## Ga5Sb2AsS3 [Pmm2]
GGA-PBEsol results
formation enthalpy: -0.35 eV/atom

## Pb3NiO4 (lead nickel oxide) [R-3c]
GAM results
remark: doubtful: it includes the strain energy of another functional's geometry
formation enthalpy: -0.62 eV/atom

## K6Bi2SC4O16 [Fd-3]
MACE-MPA-0 (machine-learned potential) results
formation enthalpy: -1.71 eV/atom

## InGeBi [Cm]
PET-OMAD-S (machine-learned potential) results
formation enthalpy: 0.12 eV/atom

## RuPt6Ag3 intermetallic [P3m1]
HSE06 results
formation enthalpy: 0.03 eV/atom

## W3NbAl2N2 [P3m1]
AM05 results
remark: doubtful: it includes the strain energy of another functional's geometry
formation enthalpy: -0.32 eV/atom

## Ga3NSb2 [P3m1]
r²SCAN results
formation enthalpy: 0.12 eV/atom

## HfZr3Mo2Ge4 [Amm2]
r²SCAN results
formation enthalpy: -0.73 eV/atom

## LiAg2BiCl6 (lithium silver bismuth chloride) [R3]
GGA-PBEsol results
formation enthalpy: -0.95 eV/atom

## SnSb6Te10 [R-3m]
LDA results
remark: doubtful: it includes the strain energy of another functional's geometry
formation enthalpy: -0.13 eV/atom

## TaWCo6 intermetallic [I4mm]
GAM results
formation enthalpy: 0.15 eV/atom

## CeMnFeGe2 [I-4m2]
MACE-MPA-0 (machine-learned potential) results
formation enthalpy: -0.47 eV/atom